Computed values

BeScF5 [I-4] was studied in r2SCAN meta-GGA, where its ρ equals 2.91 g/cm^3, its decomposition energy (negative if stable) equals 5 meV per atom and its cohesive energy (E<sub>coh</sub>) equals 5.67 eV/atom. Within r2SCAN meta-GGA, Cu<sub>2</sub>YGe<sub>2</sub> [I4/mmm, tetragonal] is found to have a ρ of 7.19 g/cm^3, a decomposition energy (negative if stable) of -46 meV per atom, a cohesive energy (E<sub>coh</sub>) of 4.49 eV/atom and a N(E<sub>F</sub>) of 0.22 per eV per atom. ScAuBeS<sub>3</sub> [P3m1, trigonal] was studied in r2SCAN meta-GGA, where its ρ equals 4.93 g/cm^3, its decomposition energy (negative if stable) equals 39 meV per atom and its cohesive energy (E<sub>coh</sub>) equals 4.66 eV/atom. Within r2SCAN meta-GGA, AgZn2InSe4 [I-42m] is found to have a ρ of 5.50 g/cm^3, a decomposition energy (negative if stable) of 16 meV per atom and a cohesive energy (E<sub>coh</sub>) of 2.97 eV/atom. Within r2SCAN+rVV10, HgTlBr<sub>3</sub> [P4/mmm, tetragonal] is found to have a ρ of 7.02 g/cm^3, a decomposition energy (negative if stable) of 15 meV per atom and a cohesive energy (E<sub>coh</sub>) of 2.22 eV/atom. Within r2SCAN meta-GGA, ScOBr (scandium oxybromide) [Pmmn, orthorhombic] is found to have a ρ of 3.73 g/cm^3, a decomposition energy (negative if stable) of -39 meV per atom and a cohesive energy (E<sub>coh</sub>) of 5.78 eV/atom. CaHBr (calcium hydride bromide) [R-3m, rhombohedral] was studied in r2SCAN+rVV10, where its ρ equals 2.99 g/cm^3 and its cohesive energy (E<sub>coh</sub>) equals 3.46 eV/atom. Experimentally, CaHBr (PbClF type, P4/nmm) has a density of 3.38 g/cm³ (298 K). Cs<sub>2</sub>GeBrCl<sub>3</sub> [Aem2, orthorhombic] was studied in r2SCAN+rVV10, where its ρ equals 3.56 g/cm^3, its decomposition energy (negative if stable) equals 9 meV per atom and its cohesive energy (E<sub>coh</sub>) equals 3.30 eV/atom. Within r2SCAN meta-GGA, Sn<sub>3</sub>Ir<sub>2</sub>RhLa<sub>3</sub> [P-62m, hexagonal] is found to have a ρ of 10.09 g/cm^3, a decomposition energy (negative if stable) of 0 meV per atom, a cohesive energy (E<sub>coh</sub>) of 5.46 eV/atom and a N(E<sub>F</sub>) of 0.73 per eV per atom. ordered Sr<sub>0.2</sub>Ca<sub>0.8</sub> [P6<sub>3</sub>/mmc, hexagonal] was studied in r2SCAN+rVV10, where its ρ equals 1.83 g/cm^3 and its cohesive energy (E<sub>coh</sub>) equals 2.14 eV/atom. InCsCl<sub>4</sub> [P4<sub>2</sub>/nmc, tetragonal] was studied in optB86b-vdW, where its ρ equals 2.93 g/cm^3 and its decomposition energy (negative if stable) equals 85 meV per atom. Within r2SCAN+rVV10, Sn<sub>2</sub>LiBr<sub>5</sub> [C2/c, monoclinic] is found to have a ρ of 4.79 g/cm^3 and a cohesive energy (E<sub>coh</sub>) of 3.04 eV/atom. CdClF [R-3m] was studied in rev-vdW-DF2, where its ρ equals 4.83 g/cm^3 and its decomposition energy (negative if stable) equals 1 meV per atom. Within r2SCAN meta-GGA, K<sub>3</sub>Si<sub>3</sub>B<sub>2</sub>O<sub>10</sub>Cl [P1, triclinic] is found to have a ρ of 2.67 g/cm^3 and a cohesive energy (E<sub>coh</sub>) of 5.81 eV/atom. Ga<sub>2</sub>Er [P6/mmm, hexagonal] was studied in r2SCAN meta-GGA, where its ρ equals 8.41 g/cm^3, its decomposition energy (negative if stable) equals -58 meV per atom and its N(E<sub>F</sub>) equals 0.34 per eV per atom. Within r2SCAN+rVV10, BiI<sub>2</sub>Cl [C2/m, monoclinic] is found to have a ρ of 5.25 g/cm^3, a decomposition energy (negative if stable) of 33 meV per atom and a cohesive energy (E<sub>coh</sub>) of 2.41 eV/atom. Au<sub>2</sub>MgO<sub>4</sub> [P2/m, monoclinic] was studied in r2SCAN meta-GGA, where its ρ equals 7.32 g/cm^3 and its cohesive energy (E<sub>coh</sub>) equals 3.69 eV/atom. K3Nb3O6(BO3)2 [P-62m] was studied in r2SCAN+rVV10, where its ρ equals 3.87 g/cm^3, its decomposition energy (negative if stable) equals 5 meV per atom and its cohesive energy (E<sub>coh</sub>) equals 6.28 eV/atom. Within r2SCAN+rVV10, In<sub>2</sub>SrLi [P4/mmm, tetragonal] is found to have a ρ of 4.93 g/cm^3, a cohesive energy (E<sub>coh</sub>) of 2.52 eV/atom and a N(E<sub>F</sub>) of 0.658 per eV per atom. ZnCuLaAsP [P3m1, trigonal] was studied in r2SCAN meta-GGA, where its ρ equals 6.13 g/cm^3, its decomposition energy (negative if stable) equals -8 meV per atom and its cohesive energy (E<sub>coh</sub>) equals 4.00 eV/atom. WNbNaO<sub>6</sub> [P1, triclinic] was studied in r2SCAN meta-GGA, where its ρ equals 5.72 g/cm^3 and its cohesive energy (E<sub>coh</sub>) equals 6.16 eV/atom. Ga<sub>2</sub>Y [P6/mmm, hexagonal] was studied in r2SCAN meta-GGA, where its ρ equals 6.07 g/cm^3, its cohesive energy (E<sub>coh</sub>) equals 4.04 eV/atom and its N(E<sub>F</sub>) equals 0.358 per eV per atom. Within r2SCAN meta-GGA, Sn<sub>2</sub>Mg<sub>2</sub>ScLi [P-4m2, tetragonal] is found to have a ρ of 3.67 g/cm^3, a decomposition energy (negative if stable) of 74 meV per atom and a cohesive energy (E<sub>coh</sub>) of 2.97 eV/atom. Within r2SCAN meta-GGA, In<sub>2</sub>ReZr<sub>3</sub> [P4/mmm, tetragonal] is found to have a ρ of 9.15 g/cm^3, a decomposition energy (negative if stable) of 35 meV per atom and a N(E<sub>F</sub>) of 0.45 per eV per atom.